First-principles data

Crystal	Symmetry	Functional	Result
C7H17NO7S	P-1	r²SCAN+rVV10	volume 7.8 Å³ per atom
Ni$_2$Au$_2$In	Imma	r2SCAN	interband ε2 (3 eV) 12; interband ε2 (5 eV) 6.0
Cu4Au3Ga2	C2/m	r2SCAN	field gradient Vzz (Ga) -3.73 ×10²¹ V/m²; field gradient's asymmetry (Ga) 0.06; quadrupole coupling size (Ga) 15.4 MHz; highest NQR line (Ga) 7.71 MHz
Mg$_7$Ga$_2$	P$\bar{3}$1m	r2SCAN	resistivity times mean free path along worst axis 14.2 ×10⁻¹⁶ Ω m²